First-principles data

AgGaOS (P21/c) by DFT-HSE06 -> enthalpy of formation -1.0 eV atom⁻¹
KCa2Mo2O8(OH)·H2O (Cm) by DFT-r2SCAN -> self-trapped hole (STH) binding energy 1.37 eV, self-trapped hole level depth 2.96 eV, depth of the self-trapped hole level on O 2.96 eV
ordered W0.5Mo0.5 (001) (Cmmm) by DFT-r2SCAN -> γ_surf 3.3 J m⁻²
Cu7Ni5 (201) (Cmmm) by the study of adsorption in BEEF-vdW (on RPBE's structures) -> σ_BEEF-vdW(ΔE_ads(H)) 0.08 eV, σ_BEEF-vdW(ΔE_ads(S)) 0.19 eV, Bayesian error estimate (BEEF-vdW) for the difference in hydrogen and sulfur adsorption energies 0.14 eV
ErNi4P2 (211) (P42/mnm), ISPIN = 1 by DFT-r2SCAN -> γ_surf 1.7 J m⁻²
C8Hf3Mo6 (11-22) (P-31m) by the study of adsorption in HSE06 (starting from r2SCAN's structures) -> H adsorption energy (HSE06) -0.38 eV, N adsorption energy (HSE06) -0.49 eV, E_ads(H) − E_ads(N) (HSE06) 0.11 eV
PaON (Pnma) by optB86b-vdW -> calculated energy gap 1.9 eV
Pt9As8 (Fm-3m) by r2SCAN+rVV10 -> B_0 137 GPa
Sn2Sr3Zn2 (Immm) by DFT-r2SCAN -> cell volume per atom 31 Å3/atom
Bi2Hf3N2 (R-3m) by r2SCAN+D4 -> net spin moment 0.0 μB/atom
IrSnAs (Pmn21) by DFT-HSE06 -> calculated minimum direct energy gap 0.63 eV
chalcopyrite silver aluminum sulfide (I-42d) by DFT-r2SCAN -> electronic contribution to the dielectric constant from r2SCAN 5.29